{"formula": "AlGa3Ba(100) surface", "sg": "I4mm, tetragonal", "case": "film thickness 9.1 Å", "xc": "r2SCAN+SOC", "surface formation energy [J/m2]": 0.8}
{"formula": "Sc5As4Se(010) surface", "sg": "Immm, orthorhombic", "case": "film thickness 10.8 Å", "xc": "BEEF-vdW", "remark": "doubtful: it includes the strain energy of another functional's geometry", "surface formation energy [J/m2]": 0.6}
{"formula": "TlAgS(010) surface", "sg": "Pnma, orthorhombic", "case": "film thickness 6.5 Å", "xc": "PET-MAD-S 1.6 (machine-learned potential)", "surface formation energy [J/m2]": 0.4}
{"formula": "MoHfN2(010) surface", "sg": "Pnma, orthorhombic", "case": "film thickness 7.5 Å", "xc": "PET-OMAD-S (machine-learned potential)", "surface formation energy [J/m2]": 2.3}
{"formula": "SnCo(10-10) surface", "sg": "P6_3/mmc, hexagonal", "case": "film thickness 6.7 Å", "xc": "HSE06 hybrid DFT", "remark": "doubtful: it includes the strain energy of another functional's geometry", "surface formation energy [J/m2]": 1.4}
{"formula": "B4PAsSb2", "sg": "R3m", "case": "(11-20) surface, 7.0 Å film", "xc": "HISS", "remark": "doubtful: it includes the strain energy of another functional's geometry", "surface formation energy [J/m2]": 1.4}
{"formula": "Fr2PdH6", "sg": "Fm-3m", "case": "(110) surface, 6.4 Å film", "xc": "MS1", "remark": "doubtful: it includes the strain energy of another functional's geometry", "surface formation energy [J/m2]": 0.1}
{"formula": "Pt5In", "sg": "C2/m", "case": "(010) surface, 8.5 Å film", "xc": "HSE06 hybrid DFT", "remark": "doubtful: it includes the strain energy of another functional's geometry", "surface formation energy [J/m2]": 2.0}
{"formula": "CuCsF3(100) surface", "sg": "P4/mbm, tetragonal", "case": "film thickness 12.9 Å", "xc": "r2SCAN+rVV10", "surface formation energy [J/m2]": 0.4}
{"formula": "Ni5Ti3(110) surface", "sg": "P4/mmm, tetragonal", "case": "film thickness 10.8 Å", "xc": "WC", "remark": "doubtful: it includes the strain energy of another functional's geometry", "surface formation energy [J/m2]": 2.3}
{"formula": "AuPtLaSi2(100) surface", "sg": "P4/nmm, tetragonal", "case": "film thickness 6.5 Å", "xc": "HSE06 hybrid DFT", "remark": "doubtful: it includes the strain energy of another functional's geometry", "surface formation energy [J/m2]": 1.4}
{"formula": "V2Sn", "sg": "I4/mmm", "case": "(110) surface, 6.9 Å film", "xc": "GGA-PBEsol", "surface formation energy [J/m2]": 1.7}
{"formula": "WZn2MgN4(100) surface", "sg": "I-42m, tetragonal", "case": "film thickness 11.7 Å", "xc": "r2SCAN+rVV10+SOC", "remark": "doubtful: it includes the strain energy of another functional's geometry", "surface formation energy [J/m2]": 2.5}
{"formula": "RuHf2Si2(010) surface", "sg": "C2/m, monoclinic", "case": "film thickness 8.0 Å", "xc": "HISS", "remark": "doubtful: it includes the strain energy of another functional's geometry", "surface formation energy [J/m2]": 2.8}
{"formula": "GaPd2La(11-20) surface", "sg": "R-3m, rhombohedral", "case": "film thickness 13.1 Å", "xc": "HISS", "remark": "doubtful: it includes the strain energy of another functional's geometry", "surface formation energy [J/m2]": 1.2}
{"formula": "YAgSSe", "sg": "P21", "case": "(001) surface, 13.0 Å film", "xc": "r2SCAN meta-GGA", "surface formation energy [J/m2]": 0.6}
{"formula": "Bi2InPd6(10-10) surface", "sg": "P-62m, hexagonal", "case": "film thickness 13.0 Å", "xc": "GGA-PBEsol", "surface formation energy [J/m2]": 1.1}
{"formula": "Y2Zr2O7", "sg": "C2/m", "case": "(010) surface, 9.4 Å film", "xc": "DFT-LDA", "remark": "doubtful: it includes the strain energy of another functional's geometry", "surface formation energy [J/m2]": 1.4}
{"formula": "Pt3Co(11-20) surface", "sg": "R-3m, rhombohedral", "case": "film thickness 8.2 Å", "xc": "MEAM (force field)", "surface formation energy [J/m2]": 2.2}
{"formula": "GaBiO3(001) surface", "sg": "Pnma, orthorhombic", "case": "film thickness 10.8 Å", "xc": "N12-SX", "remark": "doubtful: it includes the strain energy of another functional's geometry", "surface formation energy [J/m2]": 0.3}
{"formula": "ZrCo2Al", "sg": "Fm-3m", "case": "(110) surface, 10.6 Å film", "xc": "HSE06 hybrid DFT", "remark": "doubtful: it includes the strain energy of another functional's geometry", "surface formation energy [J/m2]": 2.0}
{"formula": "cobalt phosphoselenide(010) surface", "sg": "Pca2_1, orthorhombic", "case": "film thickness 11.1 Å", "xc": "MACE-MPA-0 (machine-learned potential)", "surface formation energy [J/m2]": 0.7}
{"formula": "Au4GaSnSb2", "sg": "I4/mmm", "case": "(100) surface, 14.0 Å film", "xc": "GGA-PBEsol", "surface formation energy [J/m2]": 0.5}
{"formula": "InGaAl3Sb5", "sg": "Imm2", "case": "(010) surface, 8.8 Å film", "xc": "PET-OMat-S (machine-learned potential)", "surface formation energy [J/m2]": 0.5}